With r2SCAN, we obtain for GdFeC2 in Amm2 a theoretical band gap of 0.0 eV. With r²SCAN+rVV10, we obtain for PtSbTe in Pmn21 a theoretical band gap of 0.0 eV. With HSE06, we obtain for C5H3AgO3 in P21/c a theoretical band gap of 3.9 eV. With HSE06, we obtain for YTaN2 in R-3m a theoretical band gap of 0.0 eV. With HSE06, we obtain for CaAgVO4 in Pnma a theoretical band gap of 3.7 eV. Calculations on Sc2CuAgSn2 in P3m1 with HSE06 yield a theoretical band gap of 0.0 eV. Calculations on Hf4InAl in C2/m with r2SCAN yield a theoretical band gap of 0.0 eV. With HSE06, we obtain for GaBi in C2/m a theoretical band gap of 0.0 eV. With HSE06, we obtain for SrSb2S4 in P21/c a theoretical band gap of 2.1 eV. With r2SCAN, we obtain for MnRh5Zn2 in I4/mmm a theoretical band gap of 0.0 eV. With HSE06, we obtain for CoPd2Ag in P4/mmm a theoretical band gap of 0.0 eV. With r²SCAN+rVV10, we obtain for Na2S·5H2O in Cmcm a theoretical band gap of 4.0 eV. Calculations on NaCa4F10 in C2/m with r2SCAN yield a theoretical band gap of 1.4 eV. Calculations on La2MgVO6 in R-3 with HSE06 yield a theoretical band gap of 2.8 eV. Calculations on Sr8Mg3FeMo4O24 in C2/m with HSE06 yield a theoretical band gap of 1.1 eV. Calculations on Sr2ZnNbO6 in P21/c with HSE06 yield a theoretical band gap of 0.0 eV.